CaMg3N4Si (I41/a), Mg monovacancy, 16f site, fractional coordinates 0.02, 0.09, 0.06 by HSE06 hybrid DFT (remark: further charges may be stable) -> transition level above valence band (-1/-2) 1.25 eV, transition level below conduction band (-1/-2) 2.45 eV